We ran RPBE ΔSCF on r2SCAN+rVV10 geometries on a surface Co atom (bonded to 9 Co, and to Si of the adsorbate; 0.1 Å below the adsorbate-free surface's top heavy atom; one of 3 alike) beside reacted SiBr4 (split into BrSi (on Co) and 3 × Br (on Co)) on bare Co(0001) (coverage 1.19 per nm²) (remark: its lab check passed, but had no case like this; its calibration, in a metal, may not carry over; other products may be lower; about the mean of a spin-split line) and found that its EB(Co 2p3/2) (EF = 0, calibrated to one experimental line) is 778.27 eV.